Computed values

r2SCAN predicts that monoclinic Ag2NiV2F14 (C2/m) has a maximum atom-resolved spin moment of 1.760 Bohr magnetons.

PBEsol predicts that orthorhombic Fe2CoPtNi8 (Amm2) has a total magnetic moment per atom of 1.02 μB per atom.

PBE+D2 predicts that Na2HCl (R-3m) has a volume per atom of 17.6 Å^3/atom.

PBEsol predicts that Cs2AgSbCl6 double perovskite (Fm-3m) (+3% biaxial strain in the (001) plane, other dimensions held) has a strain energy per atom of 9.336 meV/atom and an average in-plane stress (σxx + σyy)/2 (tensile > 0) of 1.601 GPa.

PET-OMat-S (machine-learned potential) predicts that monoclinic ZrSi2N4 (Pm) has a volume per atom of 12.3 Å^3/atom.

r2SCAN predicts that monoclinic NaCdBO3 (C2/c) (on the lattice of NaMgBO3) has a hole effective mass (harmonic mean over directions) of 1.358 m_e.

MACE-MPA-0 (machine-learned potential) gives trigonal SrMgCuP2 (P3m1) a volume per atom of 21.4 Å^3/atom.

PBEsol predicts that monoclinic ordered Ge0.75Sn0.25O2 (P2/m) has a density of 6.366 g/cm³, an avg. NN distance rNN of 1.911 Å, an a-axis length of 4.500 Å, a lattice parameter b of 2.975 Å, a lattice parameter c of 9.052 Å and a cell angle beta (conventional cell) of 90.33 deg.

r2SCAN+D3(BJ) gives trigonal Mo2SSe2Te (P3m1) (P3m1 order with 4% unlike pairs) a volume per atom of 20.9 Å^3/atom.

MACE-MPA-0 (machine-learned potential) gives rhombohedral ordered Zr0.75Ti0.25N (R-3m) a volume per atom of 11.6 Å^3/atom.

PET-MAD-S 1.6 (machine-learned potential) predicts that Ga3P2N (Cc) (+3% uniaxial strain along [100]) has a strain energy per atom of 8.083 meV/atom and a longitudinal stress in uniaxial tension (+) or compression (−) of 5.071 GPa.

GFN1-xTB (tight binding) gives trigonal ordered Ga0.75Al0.25N (P3m1) (+0.8% uniaxial strain along [0001]) a volume per atom of 12.9 Å^3/atom.

PW91 predicts that B2 NiTi has a calculated band gap of 0.00 eV. In experiments on NiTi (Pm-3m), the band gap is 0 eV (austenite, metallic, no gap).

LDA predicts that trigonal GeBi4Te7 (P-3m1) (+3% biaxial strain in the (0001) plane) (remark: doubtful: the gap is so narrow that the bands may be inverted) has a hole effective mass (harmonic mean over directions) of 0.076 m_e.

PET-OMAD-S (machine-learned potential) predicts that rhombohedral B2NP (R-3m) has a lowest optical phonon frequency at Γ (imaginary shown as negative) of -704.5 cm⁻¹.

RPBE predicts that TiSiO4 (Cmmm) (-0.75% uniaxial strain along [100]) has a volume per atom of 9.6 Å^3/atom.

SevenNet-0 (machine-learned potential) predicts that monoclinic ordered Ga0.5Al0.5P (Cm) (-2.25% uniaxial strain along [010]) has a strain energy per atom of 2.692 meV/atom and a longitudinal stress in uniaxial tension (+) or compression (−) of -1.866 GPa.

PBEsol predicts that trigonal ordered Ga0.75Al0.25As (P3m1) (+1% biaxial strain in the (0001) plane) has an a-axis length of 4.051 Å, a lattice parameter c of 26.29 Å, a density of 4.761 g/cm³, an avg. NN distance rNN of 2.473 Å, a shortest Al–X distance (X in the first shell) of 2.471 Å and a longest Al–neighbour distance in the first coordination sphere of 2.474 Å.

PBEsol predicts that trigonal HfZr2CN2 (P3m1) has a ΔHf of -1.67 eV per atom.

vdW-DF predicts that orthorhombic Mg3RuC4 (Immm) has a density of states within about 0.2 eV of the Fermi energy of 0.374 states/eV per atom.

r2SCAN+D4 predicts that hexagonal ordered AlSe0.5S0.5 (P-6m2) (+1.5% biaxial strain in the (0001) plane) has a calculated smallest direct gap of 2.684 eV.

rVV10 predicts that rhombohedral AgAuTcCl6 (R3) has a volume per atom of 22.8 Å^3/atom.

r2SCAN gives MnFeCo3Ni3 (P-4m2) (-2% biaxial strain in the (001) plane) an a-axis length of 3.436 Å, a lattice parameter c of 7.457 Å, a density of 8.744 g/cm³, an avg. NN distance rNN of 2.430 Å, a shortest Co–X distance (X in the first shell) of 2.430 Å and a longest Co–neighbour distance in the first coordination sphere of 2.559 Å.

PBE predicts that a sheet of MoSe2 (-0.5% uniaxial strain along a shortest lattice vector) has an electron affinity of 3.86 eV.